First-principles data

When EuCdPb (11-20) [P63mc, hexagonal] (7.5 Å thick film) is calculated with HSE06 hybrid DFT, the DOS within ~0.2 eV of EF is 0.257 states/eV per atom, the spin polarisation near the Fermi level is 9.17 % and the maximum atom-resolved spin moment is 7.020 Bohr magnetons.